First-principles data

crystal & case & method & remark & result & expt. \\
\hline
ZnSe(110) covered by rhombohedral BaTiO$_3$(11$\bar{2}$0) & - & r2SCAN+rVV10 with HSE06 band edges & - & valence band offset of the film with respect to the substrate -2.89 eV; conduction band offset of the film with respect to the substrate -1.57 eV & - \\
ScPO$_4$(100) with a Rh(001) overlayer & - & r2SCAN+rVV10 & this method failed a lab check: a work of adhesion's change between two substrates & work of separation 0.92 J m⁻²; min(W$_{sep}$, 2γ_metal) 0.92 J m⁻²; wetting angle θ 135 ° & - \\
PdSi$_3$–ZrO$_2$ interface & - & r2SCAN with HSE06 band edges & a learned potential made the glass; doubtful & p-type SBH 4.052 eV & - \\
PtCoO2 on Ge(110) & - & r²SCAN & - & interface energy -1.33 J m⁻² & - \\
TaAs$_2$(20$\bar{1}$)/PdSe(100) interface & - & r2SCAN+rVV10 & this method failed a lab check: work of separation & work of separation 1.50 J m⁻² & - \\
cubic GeTe(110)/CuInS$_2$(101) interface & - & r2SCAN+rVV10 & - & work of separation 0.54 J m⁻²; shortest film–substrate distance 2.42 Å; potential step due to the interface dipole -0.63 eV & - \\
K/InP(110) interface & - & r2SCAN with HSE06 band edges & this method failed a lab check: a barrier's change between two contacts on one III–V crystal; this method failed a lab check: a barrier's change between two nitrides or other such compounds on Si or Ge & n-type SBH 0.22 eV; p-type SBH 1.12 eV & - \\
F-43m InSb(110) on I4/mmm Sr3Ti2O7(001) & - & r2SCAN+rVV10 & - & work of separation 0.41 J m⁻²; shortest film–substrate distance 2.10 Å; potential step due to the interface dipole 1.82 eV & - \\
rutile-structured SiO$_2$(110) with a Ni(111) overlayer & - & r2SCAN+rVV10 & this method failed a lab check: a work of adhesion's change between two substrates & work of separation 1.12 J m⁻²; min(W$_{sep}$, 2γ_metal) 1.12 J m⁻²; wetting angle θ 123 ° & Ni on SiO2: work of adhesion 1.02 J/m² (liquid metal, sessile drop) \\
Sc$_5$Sn$_3$/Ge(100) interface & - & r2SCAN with HSE06 band edges & this method failed its lab check & n-type SBH 0.31 eV; p-type SBH 0.34 eV & - \\
I4/mmm WSi2(001) on Pnma Ca2Si(001) & - & r2SCAN+rVV10 & - & shortest film–substrate distance 2.36 Å; potential step due to the interface dipole 1.90 eV & - \\
InTaO$_4$(110) covered by Zr$_5$Te$_4$(100) & - & r2SCAN+rVV10 with HSE06 band edges & this method failed a lab check: a barrier's change between two metals on one substrate & n-type SBH 1.31 eV; p-type SBH 4.05 eV & - \\
P4/mmm BaNb4O6(100) on P-6m2 MoP(10-11) & - & r2SCAN+rVV10 & - & work of separation 3.27 J m⁻²; shortest film–substrate distance 2.28 Å; work function of the film minus that of the substrate -1.06 eV & - \\
KSbO$_3$/KTa$_{0.5}$Sb$_{0.5}$O$_3$ heterostructure, (001) orientation, at the in-plane lattice constant of SrTiO$_3$ & - & a dielectric-dependent hybrid + SOC & this method failed a lab check: barrier for electrons & conduction band offset of the second layer with respect to the first layer 3.855 eV & - \\
cubic TaN(100)/RbSmSe$_2$(10$\bar{1}$4) interface & - & r2SCAN+rVV10 & this method failed a lab check: work of separation & work of separation 1.07 J m⁻² & - \\
substitutional S on the As site at the Ag(110)/GaAs(110) interface & sheet concentration of 2.2×10¹⁴ atoms/cm² & HSE06 & a lone dopant may differ; an idealized interface; the same calculation in r2SCAN failed its lab check on Si and Ge & energy difference ΔE (As site in the bulk-like region of GaAs minus main interfacial site) 1.23 eV; E(As site, 2nd GaAs atomic layer) − E(main interface site) 0.16 eV; ΔE vs. main interface site (As site, GaAs atomic layer 1) 0.00 eV & - \\
Hg$_{0.3125}$Zn$_{0.6875}$Se/Cd$_{0.8125}$Mg$_{0.1875}$S$_{0.8125}$Te$_{0.1875}$ heterostructure, (001) orientation, at the in-plane lattice constant of InP & - & HSE06 + SOC & - & conduction band offset of the second layer with respect to the first layer 0.314 eV; valence band offset of the first layer with respect to the second layer 0.328 eV; calculated bandgap of the first layer 1.212 eV; calculated bandgap of the second layer 1.854 eV & - \\
AgYTe$_2$(001)/ScTaO$_4$(010) interface & - & r2SCAN+rVV10 & - & work of separation 0.80 J m⁻²; shortest film–substrate distance 2.34 Å; potential step due to the interface dipole 0.53 eV & - \\
Fd-3m PrMg2(111) on C2/m MgV2O6(201) & - & r2SCAN+rVV10 with HSE06 band edges & this method failed a lab check: a barrier's change between two metals on one substrate; 4f levels left out & n-type SBH 0.41 eV; p-type SBH 3.57 eV & - \\
I4/mmm TiAl3(101) on I-42d ZnSnSb2(110) & - & r2SCAN+rVV10 with HSE06 band edges & this method failed a lab check: a barrier's change between two metals on one substrate & n-type SBH 0.22 eV; p-type SBH 0.14 eV & - \\
LiF(110) with an In(101) overlayer & - & r2SCAN+rVV10 with HSE06 band edges & - & n-type SBH 5.72 eV & - \\
ZrB$_{12}$/6H-SiC(0001) interface & - & r²SCAN & - & interface energy 1.39 J m⁻² & - \\
ZnTe(110)/RaF$_2$(110) interface & - & r2SCAN+rVV10 & - & work of separation 0.64 J m⁻²; shortest film–substrate distance 2.02 Å; potential step due to the interface dipole 1.88 eV & - \\
NiTe$_2$(0001)/cubic CdS(110) interface & - & r2SCAN+rVV10 & this method failed a lab check: work of separation & work of separation 0.32 J m⁻² & - \\